Calculated properties

Calculations on Al2CoNi [P21, #4] (-3% uniaxial strain along [100]) with PBEsol yield a DOS within ~0.2 eV of EF of 0.744 states/eV per atom, a strain energy per atom of 7.934 meV/atom and a uniaxial stress (tension positive) of -7.251 GPa.